Simulation summary

With HSE06 on r2SCAN geometries, we obtain for an O atom (bonded to 3 In; to 4 In without the defect; 3.47 Å from the defect) at interstitial H (charge +1; as a hydroxyl; nearest metals In at 2.6 Å, In at 2.7 Å, In at 3.1 Å, In at 3.3 Å and In at 3.4 Å) in amorphous In2O3 (remark: such values missed their lab check; a learned potential made the glass; includes a lasting rearrangement of the glass) a ¹⁷O C_Q of 3.77 MHz.